- Sn2GeC (No. 156): rSCAN near-Fermi-level density of states (DOS, window half-width ≈ 0.2 eV) 0.172 states/eV per atom
- osmium trioxide (OsO3) (No. 221): DFT (r2SCAN) near-Fermi-level density of states (DOS, window half-width ≈ 0.2 eV) 0.382 states/eV per atom, average Fermi velocity 7.043 10⁵ m/s, Hill-averaged shear modulus GH 124.1 GPa, E_VRH 319.2 GPa, C11 605.6 GPa, C12 69.98 GPa
- CsCl-type ruthenium aluminide: LDA (VWN) near-Fermi-level density of states (DOS, window half-width ≈ 0.2 eV) 0.803 states/eV per atom, average Fermi velocity 5.522 10⁵ m/s, unscreened plasma energy averaged over polarisation directions 7.696 eV, mean ρ0 × λ over crystal directions 5.628 10⁻¹⁶ Ω m²
- Fe2CoPd (No. 123), -3.6% biaxial strain in the (001) plane, other dimensions held: DFT (PBE) near-Fermi-level density of states (DOS, window half-width ≈ 0.2 eV) 0.817 states/eV per atom, average Fermi velocity 3.111 10⁵ m/s, spin polarisation near the Fermi level -61.70 %, maximum site-projected spin moment 2.742 μ_B, average in-plane stress (tensile positive) -15.41 GPa
- half-Heusler MgAuSn (No. 216): DFT (r2SCAN) near-Fermi-level density of states (DOS, window half-width ≈ 0.2 eV) 0.330 states/eV per atom, average Fermi velocity 10.44 10⁵ m/s
- NiAs (P63/mmc), started as wurtzite: revPBE (remark: doubtful) near-Fermi-level density of states (DOS, window half-width ≈ 0.2 eV) 0.806 states/eV per atom, average Fermi velocity 4.913 10⁵ m/s
- TiCrC2 (R-3m), -0.8% biaxial strain in the (11-20) plane: DFT (r2SCAN) near-Fermi-level density of states (DOS, window half-width ≈ 0.2 eV) 0.442 states/eV per atom, average Fermi velocity 3.139 10⁵ m/s
- CuZnSe2 (R3m), +2% biaxial strain in the (0001) plane: DFT (r2SCAN) near-Fermi-level density of states (DOS, window half-width ≈ 0.2 eV) 0.521 states/eV per atom, average Fermi velocity 4.311 10⁵ m/s, strain energy per atom 6.380 meV atom⁻¹, average in-plane stress (tensile positive) 2.358 GPa
- PtMoSe3Te (No. 156): DFT-LDA near-Fermi-level density of states (DOS, window half-width ≈ 0.2 eV) 0.561 states/eV per atom
- CoAl7 (No. 47): DFT (PBEsol) near-Fermi-level density of states (DOS, window half-width ≈ 0.2 eV) 0.357 states/eV per atom
- Pd (Fm-3m), +1% biaxial strain in the (001) plane: DFT (PBE) near-Fermi-level density of states (DOS, window half-width ≈ 0.2 eV) 2.242 states/eV per atom, average Fermi velocity 2.798 10⁵ m/s, strain energy per atom 1.340 meV atom⁻¹, average in-plane stress (tensile positive) 1.249 GPa
- LiMoN2 (No. 160), +1% biaxial strain in the (10-10) plane: DFT (PBE) near-Fermi-level density of states (DOS, window half-width ≈ 0.2 eV) 0.642 states/eV per atom, average Fermi velocity 2.909 10⁵ m/s, strain energy per atom 1.755 meV atom⁻¹, average in-plane stress (tensile positive) 3.084 GPa